{"formula": "C40 VSi2", "xc": "r²SCAN", "plasma frequency [eV]": 2.79, "rms Fermi velocity [×10⁵ m/s]": 2.63, "resistivity times mean free path [×10⁻¹⁶ Ω m²]": 20.1, "lowest plasma frequency [eV]": 2.32, "highest plasma frequency [eV]": 3.54, "resistivity times mean free path along best axis [×10⁻¹⁶ Ω m²]": 17.0, "lab value": "plasma energy = 2.75 eV (optical)"}
{"formula": "K2CaCu3F12", "sg": "C2/m", "xc": "HSE", "calculated band gap [eV]": 0.00}
{"formula": "Sr2HfNbO6", "sg": "#123", "xc": "r²SCAN", "calculated band gap with spin-orbit coupling [eV]": 0.00}
{"formula": "SrCrOsO6", "sg": "#149", "xc": "r²SCAN", "sizes of spin moments (with spin-orbit coupling, Cr) [μB]": 2.02, "sizes of spin moments (with spin-orbit coupling, Os) [μB]": 0.72}
{"formula": "Nb2FePtSn2", "sg": "#122", "xc": "r²SCAN", "formation energy [eV per atom]": -0.37}
{"formula": "Rb4GeS4", "sg": "#137", "xc": "HSE", "calculated least direct gap [eV]": 3.60, "calculated band gap with spin-orbit coupling [eV]": 3.59}
{"formula": "TlNpVO6", "sg": "#5", "xc": "r2SCAN+U", "field gradient Vzz (Tl) [×10²¹ V/m²]": -7.02, "field gradient's asymmetry (Tl)": 0.03, "field gradient Vzz (V) [×10²¹ V/m²]": 5.73, "field gradient's asymmetry (V)": 0.51, "quadrupole coupling size (V) [MHz]": 7.21, "highest NQR line (V) [MHz]": 1.50}
{"formula": "La2Pd4As3Te", "sg": "#115", "xc": "r²SCAN", "mean Bader charge (La) [e]": 1.65, "mean Bader charge (Pd) [e]": -0.46, "mean Bader charge (As) [e]": -0.44, "mean Bader charge (Te) [e]": -0.12}